With r2SCAN+rVV10 with HSE06 band edges, we obtain for hexagonal Ru7B3(0001) on top of trigonal Ge2Sb2Te5(0001) (remark: this method failed a lab check: a barrier's change between two metals on one substrate) an electron barrier of 0.15 eV and a hole barrier of 0.19 eV.